Calculated properties

| formula | space group | measured | method | result |
|---|---|---|---|---|
| ilmenite-type NaMgCl3 | - | - | r2SCAN | ρ 2.26 g/cc; signed distance to the hull of all other phases (positive above) 7 meV/atom; E_coh per atom 3.46 eV atom⁻¹ |
| α-BIBO | - | density 4.9 g/cm³ | r2SCAN | ρ 4.93 g/cc; signed distance to the hull of all other phases (positive above) 12 meV/atom; E_coh per atom 6.09 eV atom⁻¹ |
| SrTaSbO6 | P312, no. 149 | - | r2SCAN | ρ 6.17 g/cc; signed distance to the hull of all other phases (positive above) 54 meV/atom; E_coh per atom 5.89 eV atom⁻¹ |
| Ra2CeO4 | Pbam | - | r2SCAN | ρ 7.89 g/cc; signed distance to the hull of all other phases (positive above) 23 meV/atom; E_coh per atom 5.72 eV atom⁻¹ |
| EuIr2Sb2 | P4/nmm, no. 129 | - | r2SCAN | ρ 11.99 g/cc; signed distance to the hull of all other phases (positive above) -3 meV/atom; E_coh per atom 4.92 eV atom⁻¹; DOS at EF 0.50 per eV per atom |
| Nb2Pb2C | P-3m1 | - | r2SCAN | ρ 9.86 g/cc; E_coh per atom 5.47 eV atom⁻¹; DOS at EF 0.527 per eV per atom |
| antiperovskite La3InN | Pm-3m, no. 221 | density 6.821 g/cm³ (cubic, calculated from X-ray lattice parameter) | PBE | ρ 6.67 g/cc; E_coh per atom 4.93 eV atom⁻¹; DOS at EF 0.52 per eV per atom |
| NiZnSb2 | P-3m1, no. 164 | - | r2SCAN | ρ 7.76 g/cc; signed distance to the hull of all other phases (positive above) 67 meV/atom; E_coh per atom 2.93 eV atom⁻¹; DOS at EF 0.38 per eV per atom |
| NdAlTeO6 | P312 | - | PBEsol | ρ 5.79 g/cc |
| anti-K2NiF4-type Ba4Bi2O | - | - | r2SCAN+rVV10 | ρ 6.33 g/cc; signed distance to the hull of all other phases (positive above) -60 meV/atom; E_coh per atom 4.13 eV atom⁻¹ |
| CaF2 | Fm-3m | density 3.18 g/cm³ (CaF2 type), cohesive energy 5.36 eV per atom (heats of formation) | r2SCAN+rVV10 | ρ 3.26 g/cc; signed distance to the hull of all other phases (positive above) -1385 meV/atom; E_coh per atom 5.62 eV atom⁻¹ |
| KPtH | I4/mmm, no. 139 | - | r2SCAN+rVV10 | ρ 6.78 g/cc; E_coh per atom 3.24 eV atom⁻¹; DOS at EF 0.105 per eV per atom |
| BaSn2N2 | P-3m1, no. 164 | - | r2SCAN+rVV10 | ρ 6.59 g/cc; E_coh per atom 3.96 eV atom⁻¹ |
| TbSeS | P2_1/c, no. 14 | - | r2SCAN | ρ 6.89 g/cc; signed distance to the hull of all other phases (positive above) 35 meV/atom; DOS at EF 0.07 per eV per atom |
| pyrochlore yttrium digermanate | Fd-3m, no. 227 | - | r2SCAN | ρ 5.93 g/cc; signed distance to the hull of all other phases (positive above) -48 meV/atom; E_coh per atom 6.12 eV atom⁻¹ |
| Sc2BC2 | I4/mmm, no. 139 | - | r2SCAN | ρ 3.50 g/cc; signed distance to the hull of all other phases (positive above) -25 meV/atom; E_coh per atom 6.60 eV atom⁻¹; DOS at EF 0.35 per eV per atom |